| crystal | space group | system | theory | formation energy [eV] |
|---|---|---|---|---|
| Cr2MnS4 | I41/amd | neutral antisite Cr on the Mn sublattice, 28 atoms per supercell, pure elements as reference | LDA | 0.09 |
| TiZn2O4 | P4322 | neutral vacant Zn site (6-fold site), 28 atoms per supercell, pure elements as reference | PET-OMat-S (machine-learned potential) | 4.64 |
| Mo2Nb | P-3m1 | neutral antisite Nb on the Mo sublattice, 27-atom supercell, Nb-rich conditions | SevenNet-l3i5 (machine-learned potential) | -0.32 |
| TaTiC2 | R-3m | neutral vacant C site (next to 6 Ta), 32 atoms per supercell, pure elements as reference | PET-OMat-S (machine-learned potential) | 0.49 |